Simulation summary

We ran CCSD(T)//ωB97X-D3(BJ) on the gas-phase dissociative ionization e⁻ + MgH(NEtMe) → Mg(NEtMe) + H⁺ + 2 e⁻ (remark: not checked against measurements) and found that its thermodynamic threshold (T = 0 K) is 16.60 eV. We ran PBE0-D3(BJ)//ωB97X-D3(BJ) on the gas-phase dissociative ionization e⁻ + SiEt(OMe) → Si(OMe) + C2H5⁺ + 2 e⁻ (remark: not checked against measurements) and found that its thermodynamic threshold (T = 0 K) is 11.00 eV. We ran r²SCAN-D4//ωB97X-D3(BJ) on the gas-phase dissociative ionization e⁻ + TeMe(SMe) → TeMe + SMe⁺ + 2 e⁻ (remark: not checked against measurements) and found that its thermodynamic threshold (T = 0 K) is 11.17 eV. We ran r²SCAN-D4//ωB97X-D3(BJ) on the gas-phase dissociative electron attachment e⁻ + MeN=CH2 → H2CN + CH3⁻ (parent molecule: N-methylmethanimine) (remark: not checked against measurements) and found that its thermodynamic threshold (T = 0 K) is 2.88 eV. When the gas-phase dissociative electron attachment e⁻ + ZnH(OEt) → ZnH + OEt⁻ is calculated with B2GP-PLYP-D3(BJ)//ωB97X-D3(BJ) (remark: not checked against measurements), the thermodynamic threshold (T = 0 K) is 2.14 eV. When the reaction Zr(SiCl3)Cl3(g) + e⁻ → ZrCl3(g) + SiCl3⁺(g) + 2e⁻ is calculated with r²SCAN-D4//ωB97X-D3(BJ) (remark: not checked against measurements), the thermodynamic threshold (T = 0 K) is 10.29 eV. We ran PBE0-D3(BJ)//ωB97X-D3(BJ) on the gas-phase ion-pair process e + InO2 → InO⁺ + O⁻ + e with the cation as an ion–neutral complex (remark: not checked against measurements) and found that its thermodynamic threshold (T = 0 K) is 9.83 eV. We ran ωB97M-V//ωB97X-D3(BJ) on the gas-phase dissociative electron attachment e⁻ + SnCl3(SMe) → SnCl3 + SMe⁻ (remark: not checked against measurements) and found that its thermodynamic threshold (T = 0 K) is 0.94 eV.